Computed values

formula & system & method & remark & result \\
\hline
Si(100)-(2×1) with two H atoms per dimer, one at each end & C atom (in C3H6O2; bonded to 2 O and C, and to Si of the surface) of reacted EtCOOH (inserted into a surface Si-Si bond), coverage 0.85 per nm² & HSE06 ΔSCF on r2SCAN+rVV10 geometries & not checked against measurements; other products may be lower & core-level C 1s binding-energy shift (relative to C bonded to 2 O and C in gaseous EtCOOH) -3.28 eV \\
uncovered (0001) face of ruthenium & C atom (bonded to 2 H, O and C) of intact adsorbed SiMe3(OEt), coverage 0.99 per nm² & PBEsol ΔSCF on r2SCAN+rVV10 geometries & not checked against measurements; at best metastable, as a reacted form is lower & core-level C 1s binding-energy shift (relative to C bonded to 2 H, O and C in gaseous SiMe3(OEt), after adding the adsorbate-free surface's work function) -0.69 eV \\
hydroxylated monoclinic HfO2(-111), with 2.3 terminal OH and 2.3 bridging OH per nm² & C atom (in C8H13HfO; bonded to 3 H and C) of the adsorbed product of the step O-H* + Hf(MeCp)2Me(OMe) → O-Hf(MeCp)Me(OMe)* + MeCpH, coverage 0.76 per nm² & HSE06 ΔSCF on r2SCAN+rVV10 geometries & not checked against measurements; the product may have lower forms & core-level C 1s binding-energy shift (relative to C bonded to 3 H and C in gaseous Hf(MeCp)2Me(OMe)) -0.26 eV \\
amorphous SiO2 with 4.1 OH per nm² & C atom (in a molecule with no bond to the surface; bonded to 2 H and 2 C; C-C 1.52 Å) of intact adsorbed butanal, coverage 0.69 per nm² & HSE06 ΔSCF on r2SCAN+rVV10 geometries & not checked against measurements; one small patch, and a learned potential made the glass; the surface is metastable, as it has a lower form; at best metastable, as a reacted form is lower & core-level C 1s binding-energy shift (relative to C bonded to 2 H and 2 C in gaseous butanal, 1.52 and 1.52 Å from its heavy neighbours) -0.42 eV \\